Relaxed structures from a DFT study of CH3CCHC(CH2)O adsorbed on Al/Cu-terminated η2-CuAl(001) (axes b < c < a)

They can include metastable forms and reference structures, such as a clean host or a free molecule. Learned potentials proposed many of the starting structures, and made any amorphous part.

A slab (Al60C5Cu55H6O), relaxed in rev-vdW-DF2 with the first 80 atoms held:
127
Lattice="11.861 0 0 -5.7262 10.3872 0 0 0 27.5" pbc="T T F"
Al 3.222 1.439 6
Cu 5.719 1.651 6.026
Al -0.295 3.516 6
Cu 2.202 3.728 6.026
Al 8.048 5.594 6
Cu -1.315 5.806 6.026
Al 4.531 7.671 6
Cu 7.028 7.883 6.026
Al 1.013 9.749 6
Cu 3.511 9.961 6.026
Al 8.217 1.863 6.053
Al 4.699 3.94 6.053
Al 1.182 6.018 6.053
Al -2.335 8.095 6.053
Al 6.008 10.173 6.053
Cu 1.074 1.818 7.314
Cu 9.417 3.895 7.314
Cu 5.9 5.973 7.314
Cu 2.382 8.05 7.314
Cu -1.135 10.128 7.314
Cu 10.333 1.429 7.399
Cu 6.815 3.507 7.399
Cu 3.298 5.584 7.399
Cu -0.219 7.662 7.399
Cu -3.737 9.739 7.399
Al 5.745 1.694 8.638
Al 2.228 3.772 8.638
Al -1.29 5.849 8.638
Al 7.054 7.926 8.638
Al 3.536 10.004 8.638
Al 2.954 0.985 8.86
Al -0.563 3.063 8.86
Al 7.78 5.14 8.86
Al 4.263 7.217 8.86
Al 0.745 9.295 8.86
Al 0.163 0.276 9.083
Al 8.507 2.353 9.083
Al 4.989 4.431 9.083
Al 1.472 6.508 9.083
Al -2.046 8.586 9.083
Cu 7.436 0.541 10.321
Cu 3.919 2.618 10.321
Cu 0.401 4.696 10.321
Cu -3.116 6.773 10.321
Cu 5.227 8.851 10.321
Cu 4.834 0.152 10.406
Cu 1.317 2.229 10.406
Cu -2.201 4.307 10.406
Cu 6.143 6.384 10.406
Cu 2.625 8.462 10.406
Al 9.552 0.107 11.668
Cu 0.189 0.319 11.694
Al 2.686 0.531 11.72
Al 6.035 2.185 11.668
Cu 8.532 2.397 11.694
Al -0.832 2.608 11.72
Al 2.517 4.262 11.668
Cu 5.015 4.474 11.694
Al 7.512 4.686 11.72
Al -1 6.34 11.668
Cu 1.497 6.551 11.694
Al 3.995 6.763 11.72
Al -4.518 8.417 11.668
Cu -2.02 8.629 11.694
Al 0.477 8.841 11.72
Cu 7.404 0.486 12.982
Cu 3.886 2.564 12.982
Cu 0.369 4.641 12.982
Cu -3.148 6.718 12.982
Cu 5.195 8.796 12.982
Cu 4.802 0.097 13.067
Cu 1.284 2.175 13.067
Cu -2.233 4.252 13.067
Cu 6.111 6.33 13.067
Cu 2.593 8.407 13.067
Al 0.214 0.362 14.305
Al 8.557 2.44 14.305
Al 5.04 4.517 14.305
Al 1.523 6.595 14.305
Al -1.995 8.672 14.305
Al 5.784 1.762 14.53
Al 2.262 3.85 14.536
Al 3.58 10.072 14.526
Al -1.261 5.875 14.598
Al 7.069 7.969 14.579
Al 2.986 1.034 14.734
Al -0.508 3.084 14.724
Al 7.79 5.167 14.7
Al 4.263 7.28 14.745
Al 0.772 9.338 14.735
Cu -3.787 9.602 16.036
Cu 10.251 1.294 16.058
Cu 6.728 3.371 16.066
Cu 3.226 5.459 16.07
Cu -2.867 7.195 16.098
Cu -0.323 7.55 16.064
Cu 7.699 0.996 16.177
Cu 4.184 3.074 16.18
Cu 0.643 5.176 16.223
Cu 5.515 9.282 16.185
Al 8.979 3.163 17.046
Al 0.599 1.003 17.076
Al 5.461 5.216 17.103
Al 1.887 7.232 17.122
Cu 3.04 1.148 17.223
Cu -0.46 3.241 17.197
Cu 7.891 5.327 17.165
Cu 4.378 7.394 17.249
Cu 0.831 9.454 17.22
Al 5.479 1.254 17.265
Al 2.002 3.411 17.309
Al 3.318 9.627 17.294
Al -1.707 9.195 17.401
Al -1.432 5.644 17.637
Al 6.918 7.652 17.564
O -2.038 8.44 19.005
C -4.348 8.291 19.545
H -4.477 9.376 19.456
C -1.799 5.665 19.632
C -3.008 7.822 19.611
H -1.488 3.513 19.792
C -2.664 6.545 20.213
H 6.81 7.807 20.232
C -1.424 4.431 20.403
H -0.362 4.509 20.699
H -3.195 6.285 21.14
H -2.026 4.292 21.317

A slab (Al60C5Cu55H6O), relaxed in rev-vdW-DF2 with the first 80 atoms held:
127
Lattice="11.861 0 0 -5.7262 10.3872 0 0 0 27.5" pbc="T T F"
Al 3.222 1.439 6
Cu 5.719 1.651 6.026
Al -0.295 3.516 6
Cu 2.202 3.728 6.026
Al 8.048 5.594 6
Cu -1.315 5.806 6.026
Al 4.531 7.671 6
Cu 7.028 7.883 6.026
Al 1.013 9.749 6
Cu 3.511 9.961 6.026
Al 8.217 1.863 6.053
Al 4.699 3.94 6.053
Al 1.182 6.018 6.053
Al -2.335 8.095 6.053
Al 6.008 10.173 6.053
Cu 1.074 1.818 7.314
Cu 9.417 3.895 7.314
Cu 5.9 5.973 7.314
Cu 2.382 8.05 7.314
Cu -1.135 10.128 7.314
Cu 10.333 1.429 7.399
Cu 6.815 3.507 7.399
Cu 3.298 5.584 7.399
Cu -0.219 7.662 7.399
Cu -3.737 9.739 7.399
Al 5.745 1.694 8.638
Al 2.228 3.772 8.638
Al -1.29 5.849 8.638
Al 7.054 7.926 8.638
Al 3.536 10.004 8.638
Al 2.954 0.985 8.86
Al -0.563 3.063 8.86
Al 7.78 5.14 8.86
Al 4.263 7.217 8.86
Al 0.745 9.295 8.86
Al 0.163 0.276 9.083
Al 8.507 2.353 9.083
Al 4.989 4.431 9.083
Al 1.472 6.508 9.083
Al -2.046 8.586 9.083
Cu 7.436 0.541 10.321
Cu 3.919 2.618 10.321
Cu 0.401 4.696 10.321
Cu -3.116 6.773 10.321
Cu 5.227 8.851 10.321
Cu 4.834 0.152 10.406
Cu 1.317 2.229 10.406
Cu -2.201 4.307 10.406
Cu 6.143 6.384 10.406
Cu 2.625 8.462 10.406
Al 9.552 0.107 11.668
Cu 0.189 0.319 11.694
Al 2.686 0.531 11.72
Al 6.035 2.185 11.668
Cu 8.532 2.397 11.694
Al -0.832 2.608 11.72
Al 2.517 4.262 11.668
Cu 5.015 4.474 11.694
Al 7.512 4.686 11.72
Al -1 6.34 11.668
Cu 1.497 6.551 11.694
Al 3.995 6.763 11.72
Al -4.518 8.417 11.668
Cu -2.02 8.629 11.694
Al 0.477 8.841 11.72
Cu 7.404 0.486 12.982
Cu 3.886 2.564 12.982
Cu 0.369 4.641 12.982
Cu -3.148 6.718 12.982
Cu 5.195 8.796 12.982
Cu 4.802 0.097 13.067
Cu 1.284 2.175 13.067
Cu -2.233 4.252 13.067
Cu 6.111 6.33 13.067
Cu 2.593 8.407 13.067
Al 0.214 0.362 14.305
Al 8.557 2.44 14.305
Al 5.04 4.517 14.305
Al 1.523 6.595 14.305
Al -1.995 8.672 14.305
Al 5.785 1.761 14.53
Al 2.266 3.843 14.526
Al 3.589 10.072 14.536
Al -1.26 5.883 14.579
Al 7.062 7.964 14.598
Al 2.979 1.028 14.736
Al -0.509 3.093 14.745
Al 7.799 5.162 14.701
Al 4.254 7.276 14.724
Al 0.772 9.346 14.734
Cu -0.315 7.551 16.036
Cu 10.258 1.305 16.07
Cu 6.739 3.364 16.066
Cu 3.219 5.446 16.058
Cu -2.867 7.194 16.097
Cu -3.785 9.594 16.064
Cu 7.707 0.993 16.179
Cu 4.19 3.067 16.176
Cu 0.64 5.155 16.184
Cu 5.531 9.294 16.224
Al 5.47 5.235 17.045
Al 0.596 0.989 17.122
Al 8.966 3.145 17.103
Al 1.898 7.24 17.076
Cu 3.052 1.136 17.22
Cu -0.465 3.248 17.249
Cu 7.89 5.327 17.165
Cu 4.368 7.394 17.197
Cu 0.846 9.448 17.223
Al 5.488 1.248 17.265
Al 2.003 3.398 17.294
Al 3.329 9.631 17.309
Al -1.677 9.175 17.402
Al -1.464 5.597 17.563
Al 6.942 7.702 17.637
O -2.182 8.52 19.005
C -1.19 6.427 19.543
H -0.179 6.841 19.453
C -2.251 7.371 19.61
C 7.138 7.379 19.63
H 5.099 6.62 19.785
H -1.271 5.578 20.23
C -3.534 7.049 20.211
C 5.878 7.102 20.401
H 5.441 8.066 20.72
H -3.504 6.454 21.135
H 6.048 6.489 21.302

A slab (Al60C5Cu55H6O), relaxed in rev-vdW-DF2 with the first 80 atoms held:
127
Lattice="11.861 0 0 -5.7262 10.3872 0 0 0 27.5" pbc="T T F"
Al 3.222 1.439 6
Cu 5.719 1.651 6.026
Al -0.295 3.516 6
Cu 2.202 3.728 6.026
Al 8.048 5.594 6
Cu -1.315 5.806 6.026
Al 4.531 7.671 6
Cu 7.028 7.883 6.026
Al 1.013 9.749 6
Cu 3.511 9.961 6.026
Al 8.217 1.863 6.053
Al 4.699 3.94 6.053
Al 1.182 6.018 6.053
Al -2.335 8.095 6.053
Al 6.008 10.173 6.053
Cu 1.074 1.818 7.314
Cu 9.417 3.895 7.314
Cu 5.9 5.973 7.314
Cu 2.382 8.05 7.314
Cu -1.135 10.128 7.314
Cu 10.333 1.429 7.399
Cu 6.815 3.507 7.399
Cu 3.298 5.584 7.399
Cu -0.219 7.662 7.399
Cu -3.737 9.739 7.399
Al 5.745 1.694 8.638
Al 2.228 3.772 8.638
Al -1.29 5.849 8.638
Al 7.054 7.926 8.638
Al 3.536 10.004 8.638
Al 2.954 0.985 8.86
Al -0.563 3.063 8.86
Al 7.78 5.14 8.86
Al 4.263 7.217 8.86
Al 0.745 9.295 8.86
Al 0.163 0.276 9.083
Al 8.507 2.353 9.083
Al 4.989 4.431 9.083
Al 1.472 6.508 9.083
Al -2.046 8.586 9.083
Cu 7.436 0.541 10.321
Cu 3.919 2.618 10.321
Cu 0.401 4.696 10.321
Cu -3.116 6.773 10.321
Cu 5.227 8.851 10.321
Cu 4.834 0.152 10.406
Cu 1.317 2.229 10.406
Cu -2.201 4.307 10.406
Cu 6.143 6.384 10.406
Cu 2.625 8.462 10.406
Al 9.552 0.107 11.668
Cu 0.189 0.319 11.694
Al 2.686 0.531 11.72
Al 6.035 2.185 11.668
Cu 8.532 2.397 11.694
Al -0.832 2.608 11.72
Al 2.517 4.262 11.668
Cu 5.015 4.474 11.694
Al 7.512 4.686 11.72
Al -1 6.34 11.668
Cu 1.497 6.551 11.694
Al 3.995 6.763 11.72
Al -4.518 8.417 11.668
Cu -2.02 8.629 11.694
Al 0.477 8.841 11.72
Cu 7.404 0.486 12.982
Cu 3.886 2.564 12.982
Cu 0.369 4.641 12.982
Cu -3.148 6.718 12.982
Cu 5.195 8.796 12.982
Cu 4.802 0.097 13.067
Cu 1.284 2.175 13.067
Cu -2.233 4.252 13.067
Cu 6.111 6.33 13.067
Cu 2.593 8.407 13.067
Al 0.214 0.362 14.305
Al 8.557 2.44 14.305
Al 5.04 4.517 14.305
Al 1.523 6.595 14.305
Al -1.995 8.672 14.305
Al 5.786 1.763 14.541
Al 2.28 3.826 14.516
Al -1.237 5.898 14.529
Al 3.569 10.073 14.528
Al 7.067 7.981 14.556
Al -0.519 3.079 14.718
Al 4.246 7.264 14.701
Al 0.765 9.345 14.735
Al 2.983 1.02 14.751
Al 7.817 5.196 14.832
Cu -2.871 7.152 16.048
Cu -0.335 7.542 16.037
Cu 10.236 1.294 16.06
Cu 6.745 3.368 16.112
Cu 0.659 5.106 16.114
Cu 3.206 5.434 16.056
Cu -3.792 9.567 16.086
Cu 7.682 0.983 16.187
Cu 4.182 3.044 16.181
Cu 5.476 9.299 16.17
Al 5.464 5.244 16.991
Al 0.582 0.962 17.113
Al 8.957 3.12 17.131
Al 1.855 7.203 17.109
Cu 3.039 1.103 17.249
Cu -0.457 3.191 17.206
Cu 4.316 7.391 17.164
Cu 0.8 9.425 17.225
Al 5.464 1.225 17.275
Al 1.994 3.37 17.287
Al 3.28 9.61 17.296
Cu 7.909 5.362 17.467
Al -1.367 5.479 17.464
Al 6.844 7.729 17.48
Al -1.746 9.105 17.475
O -1.032 6.238 19.106
C 7.2 6.706 19.155
C -3.375 6.222 19.445
C -2.113 6.955 19.35
C -2.002 8.363 19.482
H 5.087 6.301 19.59
H -1.02 8.692 19.846
H -2.854 8.881 19.929
H 8.592 5.344 20.107
C 6.085 6.224 20.053
H 6.236 5.184 20.398
H 6.066 6.864 20.954

A slab (Al60C5Cu55H6O), relaxed in rev-vdW-DF2 with the first 80 atoms held:
127
Lattice="11.861 0 0 -5.7262 10.3872 0 0 0 27.5" pbc="T T F"
Al 3.222 1.439 6
Cu 5.719 1.651 6.026
Al -0.295 3.516 6
Cu 2.202 3.728 6.026
Al 8.048 5.594 6
Cu -1.315 5.806 6.026
Al 4.531 7.671 6
Cu 7.028 7.883 6.026
Al 1.013 9.749 6
Cu 3.511 9.961 6.026
Al 8.217 1.863 6.053
Al 4.699 3.94 6.053
Al 1.182 6.018 6.053
Al -2.335 8.095 6.053
Al 6.008 10.173 6.053
Cu 1.074 1.818 7.314
Cu 9.417 3.895 7.314
Cu 5.9 5.973 7.314
Cu 2.382 8.05 7.314
Cu -1.135 10.128 7.314
Cu 10.333 1.429 7.399
Cu 6.815 3.507 7.399
Cu 3.298 5.584 7.399
Cu -0.219 7.662 7.399
Cu -3.737 9.739 7.399
Al 5.745 1.694 8.638
Al 2.228 3.772 8.638
Al -1.29 5.849 8.638
Al 7.054 7.926 8.638
Al 3.536 10.004 8.638
Al 2.954 0.985 8.86
Al -0.563 3.063 8.86
Al 7.78 5.14 8.86
Al 4.263 7.217 8.86
Al 0.745 9.295 8.86
Al 0.163 0.276 9.083
Al 8.507 2.353 9.083
Al 4.989 4.431 9.083
Al 1.472 6.508 9.083
Al -2.046 8.586 9.083
Cu 7.436 0.541 10.321
Cu 3.919 2.618 10.321
Cu 0.401 4.696 10.321
Cu -3.116 6.773 10.321
Cu 5.227 8.851 10.321
Cu 4.834 0.152 10.406
Cu 1.317 2.229 10.406
Cu -2.201 4.307 10.406
Cu 6.143 6.384 10.406
Cu 2.625 8.462 10.406
Al 9.552 0.107 11.668
Cu 0.189 0.319 11.694
Al 2.686 0.531 11.72
Al 6.035 2.185 11.668
Cu 8.532 2.397 11.694
Al -0.832 2.608 11.72
Al 2.517 4.262 11.668
Cu 5.015 4.474 11.694
Al 7.512 4.686 11.72
Al -1 6.34 11.668
Cu 1.497 6.551 11.694
Al 3.995 6.763 11.72
Al -4.518 8.417 11.668
Cu -2.02 8.629 11.694
Al 0.477 8.841 11.72
Cu 7.404 0.486 12.982
Cu 3.886 2.564 12.982
Cu 0.369 4.641 12.982
Cu -3.148 6.718 12.982
Cu 5.195 8.796 12.982
Cu 4.802 0.097 13.067
Cu 1.284 2.175 13.067
Cu -2.233 4.252 13.067
Cu 6.111 6.33 13.067
Cu 2.593 8.407 13.067
Al 0.214 0.362 14.305
Al 8.557 2.44 14.305
Al 5.04 4.517 14.305
Al 1.523 6.595 14.305
Al -1.995 8.672 14.305
Al 5.783 1.768 14.519
Al 2.293 3.816 14.55
Al -1.277 5.923 14.546
Al 7.099 7.997 14.526
Al 3.574 10.068 14.522
Al 7.784 5.205 14.741
Al 4.286 7.262 14.729
Al 0.771 9.331 14.74
Al 3.008 1.021 14.752
Al -0.533 3.097 14.79
Cu 0.636 5.071 16.027
Cu 10.237 1.272 16.06
Cu 6.712 3.382 16.055
Cu 3.174 5.486 16.06
Cu -0.259 7.491 16.106
Cu -3.813 9.6 16.067
Cu 7.675 0.979 16.154
Cu 4.144 3.092 16.215
Cu -2.815 7.213 16.226
Cu 5.493 9.29 16.17
Al 8.932 3.114 17.019
Al 0.591 0.999 17.128
Al 5.404 5.161 17.11
Al -1.615 9.314 17.114
Cu 7.908 5.304 17.237
Cu 4.355 7.373 17.213
Cu 0.829 9.458 17.229
Cu 3.022 1.174 17.253
Al 5.494 1.323 17.295
Cu -0.5 3.15 17.325
Al 6.835 7.535 17.297
Al 3.276 9.581 17.261
Al 1.991 3.461 17.51
Al -1.4 5.514 17.469
Al 1.837 7.144 17.456
C -0.975 3.913 19.062
O 1.913 4.36 19.074
C 1.093 5.347 19.363
H 9.105 2.683 19.485
C -0.346 5.114 19.484
C 1.642 6.642 19.534
H 2.684 6.68 19.866
C 9.813 3.38 19.971
H 0.987 7.405 19.967
H -0.813 5.723 20.276
H 9.227 4.172 20.471
H -1.544 2.799 20.766
